- HfVN (space group P4/nmm, #129): r2SCAN absorption of a small sphere in water (400 to 700 nm) 14 μm²/μm³, absorption of a small sphere in water (700 to 1350 nm) 8.8 μm²/μm³
- La5Y3P8 (space group R-3m, #166): r2SCAN+rVV10 wavelength (dip in reflectance) 490 nm, reflectance (dip in reflectance) 31 %
- CaCu2S2 (space group I41/amd, #141): r2SCAN volume 19.7 Å³ per atom
- Hf2Ni3Ga5 (space group Cmc21, #36): r2SCAN resistivity times mean free path along worst axis 70.1 ×10⁻¹⁶ Ω m²
- UHfTe4 (space group P2/m, #10): HSE06 calculated least direct gap 0.87 eV
- Co2VAl (space group Fm-3m): r2SCAN wavelength (dip in reflectance) 430 nm, reflectance (dip in reflectance) 62 %
- SrAg2Ta2O7 (space group Immm, #71): r2SCAN hole mass (along c) 1.7 m_e, hole mass (along b) 1.9 m_e, hole mass (along a) 3.7 m_e
- Ba2PdCl6 (space group P21/c): HSE06 calculated least direct gap 3.36 eV, calculated band gap with spin-orbit coupling 3.24 eV
- MgCuIn4 (space group I4/mcm): r2SCAN permittivity at 633 nm (ε1) -34, permittivity at 633 nm (ε2) 30
- LaMnNiC2 (space group I-4m2, #119): r2SCAN net magnetic moment 0.00 μB per atom
- Ca3Ni2Sn3 (space group C2/m, #12): r2SCAN plasma frequency 3.65 eV, rms Fermi velocity 4.60 ×10⁵ m/s, resistivity times mean free path 18.7 ×10⁻¹⁶ Ω m², lowest plasma frequency 2.74 eV, highest plasma frequency 4.15 eV, resistivity times mean free path along best axis 15.3 ×10⁻¹⁶ Ω m²
- Sn2Ge4Te7 (space group R-3m, #166): r2SCAN+rVV10 mean Bader charge (Sn) 0.70 e, mean Bader charge (Ge) 0.39 e, mean Bader charge (Te) -0.42 e
- SrGa2Al2 (space group I4/mmm): r2SCAN volume 20.9 Å³ per atom
- ZrIr5P (space group P4/mmm): r2SCAN states at Fermi level with spin-orbit coupling 0.45 per eV per atom, cohesive energy with spin-orbit coupling 6.48 eV/atom
- La2CuZn7 (space group P-4m2, #115): r2SCAN mean Bader basin volume (La) 23.0 Å³, mean Bader basin volume (Cu) 17.2 Å³, mean Bader basin volume (Zn) 18.2 Å³
- RbEuBi (space group P4/nmm, #129): r2SCAN+rVV10 electron mass (in the ab plane) 0.28 m_e, electron mass (along c) 0.36 m_e